Simulation summary

With PBEsol, we obtain for GaIrMgNi (space group No. 216) a Poisson's ratio from the Hill-averaged bulk and shear moduli of 0.378. With MACE-MPA-0 (machine-learned potential), we obtain for CoO6Sr2U (space group No. 225) a Poisson's ratio from the Hill-averaged bulk and shear moduli of 0.366, an aggregate compressional wave velocity V_P of 4.761 km/s, a v_t (polycrystal) of 2.188 km/s and a Debye temperature Θ_D from the average sound velocity of 302.0 K. Calculations on HfZrW4 (space group F-43m) with HSE06 yield a Poisson's ratio from the Hill-averaged bulk and shear moduli of 0.302, an aggregate compressional wave velocity V_P of 4.969 km/s, a v_t (polycrystal) of 2.644 km/s and a Debye temperature Θ_D from the average sound velocity of 333.8 K. Calculations on Co3Mo2Pt4 (space group No. 12) with PBEsol yield a Poisson's ratio from the Hill-averaged bulk and shear moduli of 0.293, an aggregate compressional wave velocity V_P of 5.366 km/s, a v_t (polycrystal) of 2.904 km/s and a Debye temperature Θ_D from the average sound velocity of 405.6 K. Calculations on H4NpY (space group No. 123) with LDA yield a Poisson's ratio from the Hill-averaged bulk and shear moduli of 0.300, an aggregate compressional wave velocity V_P of 4.254 km/s, a v_t (polycrystal) of 2.275 km/s and a Debye temperature Θ_D from the average sound velocity of 338.2 K. With PBEsol, we obtain for PtS (space group Fm-3m) a Poisson's ratio from the Hill-averaged bulk and shear moduli of 0.407, an aggregate compressional wave velocity V_P of 4.295 km/s, a v_t (polycrystal) of 1.702 km/s and a Debye temperature Θ_D from the average sound velocity of 230.9 K. Calculations on In2SeTi6 (space group No. 225) with MACE-MPA-0+D3(BJ) (machine-learned potential) yield a Poisson's ratio from the Hill-averaged bulk and shear moduli of 0.354, an aggregate compressional wave velocity V_P of 5.303 km/s, a v_t (polycrystal) of 2.518 km/s and a Debye temperature Θ_D from the average sound velocity of 322.3 K. Calculations on Sr2Te5Se (space group Cmm2) with PBEsol yield a Poisson's ratio from the Hill-averaged bulk and shear moduli of 0.255, an aggregate compressional wave velocity V_P of 3.191 km/s, a v_t (polycrystal) of 1.830 km/s and a Debye temperature Θ_D from the average sound velocity of 193.6 K.